| Crystal | Symmetry | Case | Method | Remark | Result |
|---|---|---|---|---|---|
| CHCHCHCHCH* → CHCHCCHCH* + H* on Rh(100) | - | - | rev-vdW-DF2 | - | C-H bond length in the transition state (breaking bond) 1.53 Å; imaginary frequency of the transition state (magnitude, rigid slab) 736 cm^-1; net adsorbate charge at the transition state from Bader analysis -0.54 e; ZPE correction to the forward barrier -0.10 eV |
| rock salt MgO | - | pair made of a B-for-Mg substitution and an O monovacancy (BMg–VO), charge +2, spin 1/2, about Cs symmetry, nucleus: O with 6 Mg at 2.07 to 2.15 Å, 3.69 Å from the atom with the most spin | DD-PBE0 on HSE06 geometries | - | isotropic ¹⁷O HFCC -18.4 MHz; anisotropic part b of the ¹⁷O hyperfine interaction (A∥ = a_iso + 2b) -2.91 MHz; ¹⁷O quadrupolar coupling constant CQ -0.54 MHz; Voronoi spin population of the atom 0.019 electrons |
| Rh(NH3)3(H2O)3³⁺ (aq) | - | octahedral, spin multiplicity 1 | B3LYP-D4/C-PCM with no outer waters | - | rhodium–ammonia bond length 2.033 Å; length of the Rh–O(aqua) bond 2.104 Å |
| amorphous In-Zn oxide (In:Zn = 5:1) | - | O atom (of a hydroxyl; neighbours In at 2.13 Å (which has 6 O), In at 2.29 Å (5 O), In at 2.36 Å (6 O); H at 0.968 Å; 0.97 Å from the defect) at interstitial H (charge +1; as a hydroxyl; nearest metals In at 2.5 Å, In at 2.6 Å, In at 2.7 Å, In at 2.8 Å and In at 3.2 Å), 1 eV broadening, energy scale calibrated to ZnO's measured peak | LAK with a full core hole on r²SCAN geometries | such values missed their lab check; a learned potential made the glass | O K-edge absorption threshold (taken at a cross-section of 0.25 Mb) 533.09 eV; centroid energy of the O K-edge absorption spectrum between 528 and 548 eV 539.46 eV; O K-edge XAS peak position (1st of 2 peaks) 535.2 eV; position of the 2nd of 2 oxygen K-edge absorption peaks 541.5 eV |
| Mg diffusion along the Σ3 (111)[1-10] symmetric tilt grain boundary in bcc Mo | - | - | RPBE | the same calculation in r2SCAN missed its lab check | energy change on segregation from the lowest-energy site in bulk Mo (negative if energetically favourable) -0.56 eV |
| CuAl2 | I4/mcm | vanadium diffusing by the vacancy mechanism, Al-site substitutional–vacancy pair, vacancy also on the Al site | RPBE on r²SCAN geometries | the same calculation in r2SCAN missed its lab check; an upper bound | activation energy of diffusion at a fixed vacancy concentration 0.63 eV |
| BiSbTe3 | P2/m | Li-for-Bi substitution (LiBi), ordered alloy, at the chemical-potential limit that minimizes the defect formation energy, μ_Li = -1.77 eV and μ_Bi = -0.67 eV referenced to the elements | r²SCAN+rVV10 with HSE06 band edges | an unsure finite-size correction; not checked against measurements | formation energy at the VBM for charge state -2 0.57 eV; defect formation energy E^f for a mid-gap Fermi level -0.04 eV |
| Sn–O bond cleavage in Sn(OH)3-OSn(OH)3 (a cluster model of SnO2) by HF2⁻ in aqueous solution | - | 6 additional explicit water molecules, 1 M etchant, pathway in which the metal first binds the incoming group | r²SCAN-D4/SMD//B3LYP-D4 | this method missed its lab check; no saddle was found, so a constrained structure stands in for it; includes the metal's uptake of water; the metal may hold too few waters; forms with a further bridge, which can be much lower, were left out | fourth transition-state free energy with respect to infinitely separated reactants (tin–oxygen bond cleavage, 25 °C) -121.4 kJ mol⁻¹ |
| rutile GeO2 | - | Hg-for-Ge substitution (HgGe), μ_tot(q = +2) = 0 μB, μ_tot(q = +1) = 1 μB | HISS | this method missed its lab check | ε(+2/+1) − Ev 0.43 eV; Ec − ε(+2/+1) 4.61 eV |
| amorphous In-Ga-Zn oxide (In:Ga:Zn = 2:1:3) | - | O atom (neighbours Zn at 1.98 Å (which has 4 O), In at 2.15 Å (5 O), In at 2.20 Å (5 O), In at 2.27 Å (6 O)), defect-free, quenched sample 5, 1 eV broadening, energy scale calibrated to ZnO's measured peak | r²SCAN with a full core hole | not checked against measurements; a learned potential made the glass | O K-edge absorption cross section at the 1st of 3 peaks 1.24 Mb; σ_peak (O K-edge, 2nd of 3 peaks) 0.70 Mb; photoabsorption cross-section σ at the 3rd of 3 O K-edge peaks 0.41 Mb |
| abstraction reaction CoH(PF3)4 + CH3 → Co(PF3)4 + CH4 in the gas phase | - | - | PBE0-D3(BJ)//ωB97X-D3(BJ) | the same calculation in ωB97M-V missed its lab check on transition metals' reaction enthalpies | ΔH_rxn at 298 K -153.6 kJ mol⁻¹ |
| hydroxylated (001) surface of anatase TiO2 with 4.7 terminal OH groups per nm² | - | surface O atom (bonded to Ti, and to Si of the adsorbate; accepting an H bond from O; 0.1 Å above the adsorbate-free surface's top heavy atom) beside the adsorbed product of the step O-H* + Si2Cl6 → O-Si(SiCl3)Cl2* + HCl (SiCl3 = trichlorosilyl), at a coverage of 0.78/nm² | r²SCAN ΔSCF on r²SCAN+rVV10 geometries | its lab check passed, but had no case like this; the real surface's full reconstruction is left out; the product may have lower forms | BE(O 1s) relative to E_vac of the surface prior to adsorption (single-line experimental calibration) 536.72 eV; O 1s BE shift from the substrate signal 1.07 eV; initial-state contribution to the O 1s core-level shift relative to the substrate peak 0.17 eV; final-state contribution to the O 1s core-level shift relative to the substrate peak 0.90 eV |